Calculations on the reaction Si-OH + HBr → Si-Br + H2O of one molecule with one Si-OH bond in amorphous SiO₂ (OH/Si = 1/6, modeled as Si₃₆O₇₅H₆) (one typical bond, r(Si–O) = 1.61 Å, CN(attacked Si) = 4 O, CN(leaving O) = 1 H + 1 Si, θ at O = 125° relative to the bond) with PBE0-D3(BJ) on r2SCAN+rVV10 geometries (remark: the glass is a bond-switching model) yield a calculated gap of the cell at Γ (before the molecule comes) of 8.08 eV, a calculated gap of the cell at Γ (with the molecule beside it, before it reacts) of 7.03 eV and a calculated gap of the cell at Γ (in the product) of 7.65 eV.